Calculated properties

We ran r²SCAN+rVV10 on rev-vdW-DF2 geometries on an ordered monolayer of the phosphonic acid C18H39O3P (R-PO(OH)2 → RPO3H* + H*, R = octadecyl, H* on a surface anion) on clean rutile GeO2(110) slab (coverage 4.2 molecules nm⁻², 3 per surface cell) (remark: this kind of calculation missed its lab check; sensitive to the slab's thickness; such changes were mostly too negative; not every molecule is bonded to the surface; protons moved, so the layer isn't quite the equation's product) and found that its Φ_coated − Φ_uncoated (step in E_vac at zero band bending) is -2.76 eV.
We ran RPBE//rev-vdW-DF2 on the surface reaction Al(CH2CHCH2)(CH3)2_ads → Al(CH2CHCH2)(CH3)_ads + CH3_ads on NiAl(100), Al termination and found that its activation energy from the adsorbed reactant is 0.41 eV and its ETS relative to the gas-phase reactant is -0.98 eV.